| formula | space group | functional | result |
|---|---|---|---|
| Ni2Ba2FrF9 | No. 160 | r²SCAN+U | effective mass of electrons in the (001) plane 8.4 m₀ |
| SrCoGe | Pnma | DFT (r2SCAN) | conduction-band effective mass along a 1.4 m₀; electron m* (∥ c) 1.5 m₀; effective mass of electrons along the crystallographic b axis 1.9 m₀ |
| NaTlUBr6 | P-31c | r²SCAN+U | effective mass of electrons in the (001) plane 20 m₀; electron m* (∥ c) 29 m₀ |
| 4H-barium manganese trioxide | - | r²SCAN+U | effective mass of electrons in the (001) plane 3.4 m₀; electron m* (∥ c) 1.3 m₀ |
| Nb2ZrZnO8 | No. 3 | DFT (r2SCAN) | electron effective mass me* at 15° to [10−1] 1.8 m₀; electron effective mass me* at 18° to [101] 2.5 m₀; effective mass of electrons along the crystallographic b axis 5.7 m₀ |
| C9H10ClCuNO3P | P-1 | r²SCAN+rVV10 | conduction-band effective mass 25° off the ac-plane normal 2.2 m₀; electron effective mass in a direction tilted 18 degrees from the c axis 3.7 m₀; electron mass in a direction 4° away from the perpendicular to the b–c plane 36 m₀ |
| AgLi2PS4 | No. 31 | DFT (r2SCAN) | conduction-band effective mass along a 0.52 m₀; electron m* (∥ c) 1.2 m₀; effective mass of electrons along the crystallographic b axis 4.8 m₀ |
| In2Ba3Se6 | No. 15 | r²SCAN+rVV10 | effective mass of electrons along the crystallographic b axis 0.21 m₀; electron effective mass me* at 13° to [101] 0.28 m₀; electron effective mass me* at 15° to [10−1] 0.36 m₀ |
| Bi2B8O15 (bismuth octaborate) | No. 2 | DFT (r2SCAN) | electron effective mass at 11° from the a axis 1.0 m₀; conduction-band effective mass 11° off the ac-plane normal 4.0 m₀ |
| Yb3B5O12 | No. 53 | DFT (r2SCAN) | effective mass of electrons along the crystallographic b axis 38 m₀ |
| Co2ScSbO6 | R3 | r²SCAN+U | effective mass of electrons in the (001) plane 0.47 m₀; electron m* (∥ c) 0.76 m₀ |
| C14H42CdN4O16 | No. 5 | r²SCAN+rVV10 | electron effective mass me* at 2° to [101] 1.5 m₀; effective mass of electrons along the crystallographic b axis 3.1 m₀; electron effective mass in a direction tilted 20 degrees from the c axis 3.9 m₀ |
| wurtz-kesterite FeAg2SiS4 | - | DFT (r2SCAN) | electron m* (∥ c) 3.8 m₀; effective mass of electrons along the crystallographic b axis 4.6 m₀; effective mass of electrons normal to the (100) plane 35 m₀ |
| AlAu2NiO6 | No. 15 | r²SCAN+U | effective mass of electrons along the crystallographic b axis 2.8 m₀; electron effective mass me* at 30° to [101] 3.2 m₀; electron effective mass me* at 6° to [10−1] 4.8 m₀ |
| BiLiNa2 | No. 194 | r²SCAN+rVV10 | effective mass of electrons in the (001) plane 0.087 m₀; electron m* (∥ c) 0.096 m₀ |
| Ag3CsCl4 | No. 65 | r²SCAN+rVV10 | conduction-band effective mass along a 0.28 m₀; effective mass of electrons along the crystallographic b axis 0.37 m₀; electron m* (∥ c) 0.73 m₀ |